DFT results

| compound | symmetry | system | functional | remark | specific surface energy [J/m2] |
|---|---|---|---|---|---|
| RbPdF6 (11-20) surface | R-3m, rhombohedral | thickness t = 11.6 Å | vdW-DF3-opt1 | doubtful: it includes the strain energy of another functional's geometry | 0.20 |